Relaxed structures from a DFT study of an ordered monolayer of the phosphonic acid C2H7O3P (R-PO(OH)2 → RPO3H* + ½ H2, R = ethyl) on bare Ir(111)

They can include metastable forms, forms that only their symmetry keeps from distorting, and reference structures, such as a clean host or a free molecule. Many lattices were held, and may come from another functional. Learned potentials proposed many of the starting structures, and made any amorphous part.

A slab (2 C, 6 H, 12 Ir, 3 O and 1 P atoms), relaxed in rev-vdW-DF2 with the first 6 atoms held:
24
Lattice="-4.0664 -2.3477 0 0 -4.6954 0 0 0 30" pbc="T T F"
Ir -2.711 -3.13 1
Ir 0 -3.13 1
Ir -1.355 -0.783 1
Ir -1.355 -3.913 3.213
Ir -2.711 -1.565 3.213
Ir 0 -1.565 3.213
Ir -2.707 -4.696 5.42
Ir -1.349 -2.362 5.448
Ir -4.055 -2.349 5.439
Ir -0.006 -3.134 7.648
Ir -1.354 -0.789 7.581
Ir -2.711 -3.12 7.651
O -3.985 -5.462 9.818
O -2.832 -3.144 9.794
H -0.76 -4.495 10.221
O -1.478 -5.2 10.372
P -2.931 -4.529 10.429
C -3.339 -4.358 12.179
H -0.27 -1.547 12.199
H -2.151 -2.565 12.496
H -3.441 -5.377 12.588
H -1.357 -4.057 13.045
C -2.326 -3.539 12.976
H -2.688 -3.362 14.001

A slab (2 C, 6 H, 12 Ir, 3 O and 1 P atoms), relaxed in rev-vdW-DF2 with the first 6 atoms held:
24
Lattice="-4.0664 -2.3477 0 0 -4.6954 0 0 0 30" pbc="T T F"
Ir -2.711 -3.13 1
Ir 0 -3.13 1
Ir -1.355 -0.783 1
Ir -1.355 -3.913 3.213
Ir -2.711 -1.565 3.213
Ir 0 -1.565 3.213
Ir -2.709 -4.704 5.437
Ir -0.002 -4.695 5.449
Ir -1.35 -2.352 5.417
Ir -4.053 -5.487 7.643
Ir -1.348 -5.472 7.628
Ir -2.717 -3.128 7.599
O -1.418 -0.874 9.82
O -0.001 -3.047 9.856
H -2.311 -4.173 10.045
O -2.531 -3.179 10.009
P -1.224 -2.292 10.358
C -1.223 -2.185 12.163
H -0.017 -0.386 12.246
H -2.193 -1.737 12.435
H -3.174 -4.221 12.555
H -1.22 -3.212 12.562
C -0.068 -1.369 12.734
H -0.184 -1.225 13.82

A slab (2 C, 6 H, 12 Ir, 3 O and 1 P atoms), relaxed in rev-vdW-DF2 with the first 6 atoms held:
24
Lattice="-4.0664 -2.3477 0 0 -4.6954 0 0 0 30" pbc="T T F"
Ir -2.711 -3.13 1
Ir 0 -3.13 1
Ir -1.355 -0.783 1
Ir -1.355 -3.913 3.213
Ir -2.711 -1.565 3.213
Ir 0 -1.565 3.213
Ir -2.704 -4.696 5.429
Ir -4.061 -2.357 5.444
Ir -1.356 -2.343 5.434
Ir -4.059 -5.471 7.582
Ir -2.702 -3.127 7.648
Ir -1.349 -0.787 7.648
O -1.464 -5.467 9.79
O -2.619 -3.149 9.823
H -3.456 -6.459 10.203
O -0.107 -3.402 10.342
P -1.557 -4.081 10.422
H -2.884 -4.811 12.223
C -1.923 -4.276 12.179
H -1.149 -4.947 12.586
H -2.77 -2.31 12.573
H -1.03 -2.425 12.917
C -1.985 -2.97 12.968
H -2.206 -3.168 14.029

A slab (4 C, 12 H, 28 Ir, 6 O and 2 P atoms), relaxed in rev-vdW-DF2 with the first 14 atoms held:
52
Lattice="-9.4882 -2.3477 0 0 -4.6954 0 0 0 30" pbc="T T F"
Ir -6.777 -5.478 1
Ir -4.066 -5.478 1
Ir -8.133 -3.13 1
Ir -5.422 -3.13 1
Ir -2.711 -3.13 1
Ir 0 -3.13 1
Ir -1.355 -0.783 1
Ir -8.133 -6.261 3.213
Ir -6.777 -3.913 3.213
Ir -4.066 -3.913 3.213
Ir -1.355 -3.913 3.213
Ir -5.422 -1.565 3.213
Ir -2.711 -1.565 3.213
Ir 0 -1.565 3.213
Ir -8.132 -4.699 5.449
Ir -5.431 -4.695 5.431
Ir -2.706 -4.695 5.406
Ir 0 -4.695 5.435
Ir -4.073 -2.35 5.407
Ir -1.34 -2.34 5.448
Ir -6.768 -2.34 5.463
Ir -4.053 -5.483 7.579
Ir -8.134 -3.123 7.589
Ir -2.735 -3.125 7.57
Ir -1.392 -0.782 7.645
Ir -6.786 -5.473 7.674
Ir -5.403 -3.127 7.666
Ir -0.009 -3.123 7.663
O -6.828 -5.299 9.81
O -0.074 -3.201 9.832
O -1.597 -0.612 9.751
O -5.228 -3.255 9.851
H -4.657 -1.836 10.332
H -8.918 -4.093 10.374
P -5.655 -4.595 10.497
P -0.496 -4.536 10.48
O -4.399 -5.572 10.557
O -8.713 -3.14 10.655
H -1.944 -3.447 11.98
C -1.101 -4.144 12.133
C -6.095 -4.238 12.211
H -6.945 -3.539 12.165
H -1.525 -0.384 12.538
H -6.463 -5.185 12.643
H -4.551 -2.734 12.602
H -9.133 -4.954 12.677
C -4.933 -3.672 13.036
H -4.099 -4.387 13.089
C -0.045 -3.553 13.07
H -8.689 -6.596 13.205
H -5.265 -3.457 14.064
H -0.479 -3.353 14.062

A slab (4 C, 12 H, 28 Ir, 6 O and 2 P atoms), relaxed in rev-vdW-DF2 with the first 14 atoms held:
52
Lattice="-9.4882 -2.3477 0 0 -4.6954 0 0 0 30" pbc="T T F"
Ir -6.777 -5.478 1
Ir -4.066 -5.478 1
Ir -8.133 -3.13 1
Ir -5.422 -3.13 1
Ir -2.711 -3.13 1
Ir 0 -3.13 1
Ir -1.355 -0.783 1
Ir -8.133 -6.261 3.213
Ir -6.777 -3.913 3.213
Ir -4.066 -3.913 3.213
Ir -1.355 -3.913 3.213
Ir -5.422 -1.565 3.213
Ir -2.711 -1.565 3.213
Ir 0 -1.565 3.213
Ir -8.123 -4.695 5.431
Ir -5.423 -4.702 5.448
Ir -9.485 -2.35 5.402
Ir -4.067 -2.349 5.442
Ir -1.362 -2.349 5.405
Ir -2.727 -4.691 5.453
Ir -6.785 -2.346 5.458
Ir -8.157 -3.132 7.646
Ir -5.417 -3.132 7.59
Ir -0.016 -3.139 7.566
Ir -1.336 -0.778 7.575
Ir -6.777 -5.478 7.666
Ir -4.064 -5.479 7.675
Ir -2.68 -3.127 7.666
O -8.409 -3.321 9.748
O -4.122 -5.664 9.811
O -6.849 -5.407 9.823
O -2.489 -2.984 9.84
H -1.977 -4.404 10.365
P -7.341 -4.112 10.508
H -6.288 -2.196 10.464
P -2.953 -1.667 10.512
O -1.729 -0.659 10.639
O -6.121 -3.129 10.819
H -8.807 -5.379 11.818
C -8.022 -4.651 12.087
H -4.188 -2.888 12.09
C -3.411 -2.117 12.194
H -9.375 -2.984 12.427
H -7.227 -5.213 12.607
H -4.732 -5.115 12.55
H -2.519 -2.59 12.641
C -3.901 -5.64 13.046
C -8.58 -3.526 12.961
H -3.097 -4.911 13.223
H -7.791 -2.812 13.241
H -9.005 -3.939 13.889
H -4.254 -1.304 14.025

A slab (4 C, 12 H, 28 Ir, 6 O and 2 P atoms), relaxed in rev-vdW-DF2 with the first 14 atoms held:
52
Lattice="-9.4882 -2.3477 0 0 -4.6954 0 0 0 30" pbc="T T F"
Ir -6.777 -5.478 1
Ir -4.066 -5.478 1
Ir -8.133 -3.13 1
Ir -5.422 -3.13 1
Ir -2.711 -3.13 1
Ir 0 -3.13 1
Ir -1.355 -0.783 1
Ir -8.133 -6.261 3.213
Ir -6.777 -3.913 3.213
Ir -4.066 -3.913 3.213
Ir -1.355 -3.913 3.213
Ir -5.422 -1.565 3.213
Ir -2.711 -1.565 3.213
Ir 0 -1.565 3.213
Ir -8.128 -4.699 5.424
Ir -2.723 -4.686 5.436
Ir -9.482 -2.353 5.405
Ir -1.365 -2.351 5.413
Ir -4.069 -2.341 5.435
Ir -5.425 -4.693 5.457
Ir -6.78 -2.347 5.456
Ir -4.053 -5.452 7.633
Ir -5.432 -3.129 7.616
Ir -2.674 -3.133 7.639
Ir -0.019 -3.137 7.591
Ir -1.329 -0.78 7.569
Ir -6.784 -5.475 7.655
Ir -8.156 -3.138 7.656
O -3.918 -5.431 9.748
O -2.72 -3.045 9.766
O -6.801 -5.459 9.868
O -8.277 -3.342 9.986
O -5.268 -2.848 10.106
H -5.983 -2.116 10.112
H -9.069 -6.627 10.269
P -3.819 -2.149 10.323
O -9.31 -5.646 10.356
P -7.999 -4.748 10.523
H -2.186 -4.973 11.833
H -1.363 -1.847 11.942
C -3.522 -1.99 12.096
H -5.581 -4.345 12.243
C -7.731 -4.689 12.313
C -2.197 -1.254 12.344
H -3.509 -3.003 12.53
H -6.526 -2.886 12.541
H -4.378 -1.454 12.539
H -7.723 -5.742 12.646
H -8.639 -4.236 12.749
C -6.467 -3.961 12.767
H -2.035 -1.094 13.422
H -6.322 -4.075 13.852

A slab (4 C, 12 H, 28 Ir, 6 O and 2 P atoms), relaxed in rev-vdW-DF2 with the first 14 atoms held:
52
Lattice="-5.4218 -4.6954 0 1.3555 -7.0432 0 0 0 30" pbc="T T F"
Ir -4.066 -10.174 1
Ir -2.711 -7.826 1
Ir 0 -7.826 1
Ir -4.066 -5.478 1
Ir -1.355 -5.478 1
Ir -2.711 -3.13 1
Ir 0 -3.13 1
Ir -4.066 -8.608 3.213
Ir -1.355 -8.608 3.213
Ir -2.711 -6.261 3.213
Ir 0 -6.261 3.213
Ir -4.066 -3.913 3.213
Ir -1.355 -3.913 3.213
Ir 0 -1.565 3.213
Ir -2.706 -9.409 5.447
Ir -4.078 -7.053 5.419
Ir -1.357 -7.032 5.419
Ir -5.419 -4.693 5.414
Ir -2.7 -4.692 5.44
Ir -1.354 -2.359 5.436
Ir 0.013 -4.703 5.469
Ir -2.703 -7.817 7.592
Ir -0.004 -7.824 7.584
Ir -4.07 -5.505 7.585
Ir -1.369 -5.508 7.649
Ir -4.048 -10.204 7.67
Ir -2.714 -3.11 7.659
Ir 0.03 -3.108 7.66
O -3.966 -10.276 9.767
O -1.412 -5.342 9.774
O -2.619 -3.101 9.789
O -0.057 -3.134 9.835
H -4.945 -6.444 10.337
P -1.372 -3.86 10.275
H -0.783 -6.542 10.47
O -4.528 -5.581 10.713
P -4.089 -11.352 10.828
O -0.145 -7.218 10.918
H -2.347 -9.011 11.584
H -4.003 -8.488 11.835
C -1.381 -4.017 12.077
C -3.203 -9.102 12.266
H -0.644 -4.803 12.304
H -2.362 -4.458 12.311
C -3.635 -10.567 12.405
H -1.781 -1.941 12.646
H -0.073 -2.404 12.749
H -4.198 -4.139 12.859
C -1.101 -2.761 12.905
H 0.913 -5.98 13.071
H -2.933 -8.692 13.252
H -1.219 -2.989 13.976

A slab (4 C, 12 H, 28 Ir, 6 O and 2 P atoms), relaxed in rev-vdW-DF2 with the first 14 atoms held:
52
Lattice="-9.4882 -2.3477 0 0 -4.6954 0 0 0 30" pbc="T T F"
Ir -6.777 -5.478 1
Ir -4.066 -5.478 1
Ir -8.133 -3.13 1
Ir -5.422 -3.13 1
Ir -2.711 -3.13 1
Ir 0 -3.13 1
Ir -1.355 -0.783 1
Ir -8.133 -6.261 3.213
Ir -6.777 -3.913 3.213
Ir -4.066 -3.913 3.213
Ir -1.355 -3.913 3.213
Ir -5.422 -1.565 3.213
Ir -2.711 -1.565 3.213
Ir 0 -1.565 3.213
Ir -5.433 -4.696 5.427
Ir -2.71 -4.702 5.4
Ir -9.476 -2.349 5.428
Ir -4.079 -2.348 5.406
Ir -1.341 -2.349 5.405
Ir -8.13 -4.692 5.485
Ir -6.779 -2.342 5.485
Ir -4.027 -5.479 7.595
Ir -5.391 -3.12 7.628
Ir -2.708 -3.133 7.557
Ir -0.033 -3.124 7.639
Ir -1.394 -0.785 7.596
Ir -6.778 -5.469 7.671
Ir -8.136 -3.122 7.669
O -5.144 -3.225 9.813
O -8.21 -3.002 9.836
O -6.692 -5.324 9.865
O -0.274 -3.259 9.859
O -4.16 -5.563 10.026
H -4.447 -1.853 10.045
H -0.993 -1.881 10.092
O -1.263 -0.894 10.076
P -9.457 -7.018 10.383
P -5.44 -4.628 10.369
C -9.415 -6.95 12.188
C -5.373 -4.477 12.169
H -3.899 -2.852 12.236
H -8.164 -5.18 12.316
H -3.199 -4.484 12.303
H -7.279 -2.006 12.442
H -0.875 -4.13 12.495
H -6.237 -3.874 12.49
H -5.504 -5.486 12.592
C -4.045 -3.866 12.64
H -9.444 -3.296 12.552
C -8.209 -6.195 12.736
H -4.02 -3.805 13.739
H -8.244 -6.127 13.834

A slab (2 C, 6 H, 16 Ir, 3 O and 1 P atoms), relaxed in rev-vdW-DF2 with the first 8 atoms held:
28
Lattice="-5.4218 0 0 0 -4.6954 0 0 0 30" pbc="T T F"
Ir -2.711 -3.13 1
Ir 0 -3.13 1
Ir -4.066 -0.783 1
Ir -1.355 -0.783 1
Ir -4.066 -3.913 3.213
Ir -1.355 -3.913 3.213
Ir -2.711 -1.565 3.213
Ir 0 -1.565 3.213
Ir -4.059 -2.342 5.438
Ir -1.361 -2.346 5.415
Ir -5.415 0 5.42
Ir -2.722 -4.685 5.458
Ir -0.008 -3.134 7.585
Ir -1.336 -0.776 7.583
Ir -2.684 -3.126 7.652
Ir -4.079 -0.778 7.664
O -2.517 -2.914 9.767
O -4.151 -0.891 9.842
H -4.651 -4.139 10.433
P -3.646 -2.194 10.515
O -4.867 -3.192 10.731
H -1.95 -4.664 11.398
H -0.963 -1.424 11.625
C -3.048 -1.716 12.146
C -1.791 -0.841 12.05
H -2.854 -2.645 12.709
H -3.881 -1.197 12.651
H -1.494 -0.482 13.049

A slab (2 C, 6 H, 16 Ir, 3 O and 1 P atoms), relaxed in rev-vdW-DF2 with the first 8 atoms held:
28
Lattice="2.7109 4.6954 0 -2.7109 4.6954 0 0 0 30" pbc="T T F"
Ir 0 1.565 1
Ir -1.355 3.913 1
Ir 1.355 3.913 1
Ir 0 6.261 1
Ir 0 3.13 3.213
Ir -1.355 5.478 3.213
Ir 1.356 5.478 3.213
Ir 0 7.826 3.213
Ir -2.702 4.692 5.428
Ir -0.006 4.7 5.436
Ir -1.348 7.038 5.427
Ir 1.349 7.049 5.451
Ir -0.008 1.569 7.595
Ir 1.357 3.911 7.586
Ir -1.368 3.917 7.68
Ir -0.01 6.268 7.673
O -1.377 4.004 9.804
O -0.074 6.238 9.781
H 1.583 3.898 10.19
P -0.375 4.924 10.529
O 0.973 4.153 10.93
H -2.06 5.725 11.954
C -1.044 5.339 12.145
H -0.108 7.294 12.33
H -1.15 4.394 12.705
C -0.188 6.36 12.903
H 0.826 5.972 13.083
H -0.644 6.591 13.878

A slab (2 C, 6 H, 16 Ir, 3 O and 1 P atoms), relaxed in rev-vdW-DF2 with the first 8 atoms held:
28
Lattice="-5.4218 0 0 0 -4.6954 0 0 0 30" pbc="T T F"
Ir -2.711 -3.13 1
Ir 0 -3.13 1
Ir -4.066 -0.783 1
Ir -1.355 -0.783 1
Ir -4.066 -3.913 3.213
Ir -1.355 -3.913 3.213
Ir -2.711 -1.565 3.213
Ir 0 -1.565 3.213
Ir -5.414 -4.69 5.437
Ir -2.716 -4.694 5.415
Ir -1.349 -2.349 5.421
Ir -4.078 -2.338 5.46
Ir -2.691 -3.125 7.583
Ir -1.362 -0.787 7.584
Ir -0.013 -3.126 7.668
Ir -4.039 -0.777 7.652
O -0.095 -3.25 9.844
O -3.842 -0.555 9.764
P -4.947 -4.517 10.535
H -0.521 -1.774 10.49
O -0.698 -0.848 10.862
H -3.566 -3.141 11.83
C -4.28 -3.937 12.104
H -2.777 -0.787 12.397
H -5.113 -3.455 12.646
C -3.606 -0.323 12.951
H -4.324 -1.105 13.242
H -3.199 -4.577 13.874
